DFT results

Formula, Symmetry, System, Theory, Computed band gap [eV]
Ca4Bi2O, I4/mmm, -3% uniaxial strain along [001], PBE0@PBE, 2.04
rhombohedral AlGa2InO6, R3, -, DFT (PBE), 2.36
trigonal AlInScN3, P3m1, +0.75% [11-20] uniaxial strain, HSE06 hybrid DFT, 2.45
Ge2InScTe5, P-3m1, -, DFT-LDA, 0.00